{"formula": "Au", "sg": "Im-3m", "xc": "rSCAN", "near-Fermi-level density of states (DOS, window half-width ≈ 0.2 eV) [states/eV per atom]": 0.273, "Fermi-surface average of vF [10⁵ m/s]": 14.62, "C11 [GPa]": 145.2, "C12 [GPa]": 155.9, "C44 [GPa]": 60.31}
{"formula": "CoPt3GeSi3", "sg": "Pm, #6", "case": "uniaxial strain ∥ [100]: +1.5%", "xc": "PBE", "near-Fermi-level density of states (DOS, window half-width ≈ 0.2 eV) [states/eV per atom]": 0.302, "strain energy [meV per atom]": 1.787, "uniaxial stress (tension positive) [GPa]": 2.465}
{"formula": "ZrTa3Si4", "sg": "Pmm2, #25", "xc": "LAK", "near-Fermi-level density of states (DOS, window half-width ≈ 0.2 eV) [states/eV per atom]": 0.369}
{"formula": "Ga2Se2Te", "case": "freestanding sheet, using the Sb2Se2Te cell parameters", "xc": "PBEsol", "remark": "doubtful", "near-Fermi-level density of states (DOS, window half-width ≈ 0.2 eV) [states/eV per atom]": 0.526}
{"formula": "TiVO4", "sg": "Cmmm, #65", "case": "under uniaxial strain of -3% in the [010] direction, other dimensions fixed", "xc": "RPBE", "near-Fermi-level density of states (DOS, window half-width ≈ 0.2 eV) [states/eV per atom]": 0.543, "degree of spin polarisation around EF [%]": 99.93, "highest spin moment of any atom [Bohr magnetons]": 0.950}
{"formula": "Ta2CuAl", "sg": "Pmmm, #47", "xc": "PBEsol", "near-Fermi-level density of states (DOS, window half-width ≈ 0.2 eV) [states/eV per atom]": 0.532}
{"formula": "PtCu3Al4", "sg": "P4/mmm, #123", "xc": "PBEsol", "near-Fermi-level density of states (DOS, window half-width ≈ 0.2 eV) [states/eV per atom]": 0.260}
{"formula": "romarchite (stannous oxide)", "xc": "LDA", "near-Fermi-level density of states (DOS, window half-width ≈ 0.2 eV) [states/eV per atom]": 0.058}
{"formula": "ReMoS4", "case": "sheet", "xc": "PBEsol", "near-Fermi-level density of states (DOS, window half-width ≈ 0.2 eV) [states/eV per atom]": 0.491}
{"formula": "Nb3V3Sn2", "sg": "R32, #155", "case": "(0001) plane strained biaxially by +1.6%, remaining dimensions unchanged", "xc": "WC", "near-Fermi-level density of states (DOS, window half-width ≈ 0.2 eV) [states/eV per atom]": 1.338, "strain energy [meV per atom]": 9.464, "average in-plane stress (tensile positive) [GPa]": 5.568}
{"formula": "rhombohedral antimony", "sg": "R-3m, #166", "case": "(0001) plane strained biaxially by +2.4%, remaining dimensions unchanged", "xc": "r2SCAN", "remark": "doubtful: the k-mesh, or the interpolation on it, may be too coarse", "near-Fermi-level density of states (DOS, window half-width ≈ 0.2 eV) [states/eV per atom]": 0.049}
{"formula": "HfTa2Ge6", "sg": "C222, #21", "case": "biaxial ε∥ = -2%, (100) plane", "xc": "optB88-vdW", "near-Fermi-level density of states (DOS, window half-width ≈ 0.2 eV) [states/eV per atom]": 0.260}